We ran DFT (PBEsol) on the FeCo3 (11-20) surface (space group #166) (7.4 Å film) and found that its E_surf is 2.86 J/m2. When the (100) surface of MgNb2Ir2 (space group P4/mbm) (11.5 Å film) is calculated with PET-OMat-S (machine-learned potential), the E_surf is 2.31 J/m2. We ran HSE06 hybrid DFT on the (100) surface of BaSrRu2O6 (space group I-42m) (11.1 Å film) (remark: doubtful: it includes the strain energy of another functional's geometry) and found that its E_surf is 1.01 J/m2. We ran DFT (PBEsol) on the Y5ScCu4 (110) surface (space group #123) (7.3 Å film) and found that its E_surf is 1.20 J/m2. When the BaIrO3 (10-10) surface (space group #186) (9.9 Å film) is calculated with DFT (PBEsol), the E_surf is 0.48 J/m2. When the LaNi4In6 (100) surface (space group #121) (10.0 Å film) is calculated with BEEF-vdW (remark: doubtful: it includes the strain energy of another functional's geometry), the E_surf is 1.22 J/m2. When the Rb2WBr6 (111) surface (space group #225) (17.9 Å film) is calculated with PET-MAD-S 1.6 (machine-learned potential), the E_surf is 0.09 J/m2. We ran HSE06 hybrid DFT on the (110) surface of Fr2TlAlF6 (space group Fm-3m) (12.9 Å film) and found that its E_surf is 0.23 J/m2. When the Cr3C2 (0001) surface (space group #167) (6.8 Å film) is calculated with r2SCAN meta-GGA, the E_surf is 2.90 J/m2. When the Y2Ni2Ga (010) surface (space group #71) (7.9 Å film) is calculated with DFT (PBEsol), the E_surf is 1.51 J/m2. When the YFeF6 (110) surface (space group #225) (8.7 Å film) is calculated with PET-OMat-S (machine-learned potential), the E_surf is 1.13 J/m2. We ran rev-vdW-DF2 on the (100) surface of YRh2Zn2 (space group P4/mbm) (10.8 Å film) (remark: doubtful: it includes the strain energy of another functional's geometry) and found that its E_surf is 1.97 J/m2. When the YIrO4 (001) surface (space group #14) (10.8 Å film) is calculated with SevenNet-0 (machine-learned potential), the E_surf is 0.93 J/m2. We ran r2SCAN+SOC on the (10-10) surface of Y2Pt3Cu (space group P63/mmc) (9.4 Å film) (remark: doubtful: it includes the strain energy of another functional's geometry) and found that its E_surf is 1.69 J/m2. We ran BEEF-vdW on the (10-10) surface of Sc3Ir2In3 (space group P-62m) (6.4 Å film) (remark: doubtful: it includes the strain energy of another functional's geometry) and found that its E_surf is 1.45 J/m2. When the VCoGe (100) surface (space group #62) (11.9 Å film) is calculated with r2SCAN meta-GGA, the E_surf is 2.15 J/m2.